DFT results

Within DFT (PBEsol), hexagonal Hf2ZnN [#194] (remark: without LO-TO splitting) is found to have a highest zone-center phonon frequency of 556 cm-1. orthorhombic Ra3BaO4 [#65] was studied in DFT (r2SCAN), where its theoretical smallest direct gap equals 2.224 eV. chalcopyrite CuBSe2 [#122] (-3% strain applied along the [110] axis) was studied in DFT (r2SCAN), where its lowest optical phonon at the zone centre (negative if imaginary) equals 78.90 cm⁻¹, its mean electronic relative permittivity equals 8.928 and its long-wavelength refractive index (mean over directions) equals 2.988. tetragonal TaPd2Ni [#123] (biaxially strained by -2.4% in the (001) plane) was studied in EAM (force field) (remark: doubtful: it relaxed to a cell whose proportions differ from the given one's by over 8%), where its lowest optical phonon at the zone centre (negative if imaginary) equals 86.92 cm⁻¹. tetragonal AgBiS2 [#115] (same cell size and shape as AgInS2) was studied in DFT (PBEsol) (remark: without LO-TO splitting), where its highest zone-center phonon frequency equals 311 cm-1. Sn2SiGe3 [P3m1] was studied in DFT-LDA, where its density of states within about 0.2 eV of the Fermi level equals 0.058 states/eV per atom. SrRhNi [Imma] (on the lattice of CaRhNi) was studied in DFT (PBEsol), where its electron-phonon coupling constant λ equals 0.233 and its electrons' mean free path at 300 K equals 7.847 nm. Pb2AlNbO6 [Fm-3m] (on the lattice of Ba2AlNbO6) was studied in WC, where its theoretical smallest direct gap equals 2.613 eV.